HSE run on C14H14Cl2N4Pb in P2/c, (102) surface, ending in H over H and CH2Cl, from the bulk band edges finished: ionisation energy = 6.08 eV
r2SCAN+rVV10 with HSE06 band edges run on Sc2Te3 in Fddd, F on Te's site, site 16e at 0.38 0.12 0.12, in the growth that favours it most finished: formation energy at the VBM for charge state +1 = 0.91 eV, formation energy at the VBM for charge state 0 = 1.50 eV